the C interstitial solute at the 22° (10 -9 -1 7)/(5 -11 6 7) asymmetric GB in hcp-Ru (rank 96 among 101 sites, lowest MLIP energy first, solute density 0.84 nm⁻²) was studied in PBEsol (remark: not checked against measurements), where its segregation energy from its most stable site in bulk Ru (negative if bound) equals 0.55 eV.